Simulation summary

* CaNb₂CN₂ (P-3m1, #164): DFT-r2SCAN net magnetic moment 0.00 μB/atom